Simulation summary

| Crystal | System | Theory | Remark | Peak electron-impact total ionization cross section (TICS) [Å²] |
|---|---|---|---|---|
| gaseous SiPhCl2 | name: dichloro(phenyl)silicon | binary-encounter-Bethe (BEB) theory on G0W0 levels//ωB97X-D3(BJ) | this method missed its lab check | 23.7 |